Calculated properties

LDA on r2SCAN+rVV10 geometries gives an isolated slab of 6 cation layers cleaved from bulk rutile TiO2 (P42/mnm) along the (110) plane (p(2×1), clean surfaces, 2 substitutional Sc at Ti sites with 1 O vacancy per 38 Å² cell, dopants in the surface cation layer) (remark: not checked against measurements) a solution energy (taking up bixbyite Sc2O3 and giving off rutile TiO2) of 0.653 eV per Sc and a ΔE_vac(doped) − ΔE_vac(undoped) with ΔE_vac taken as dopant-side face minus far face of -0.62 eV.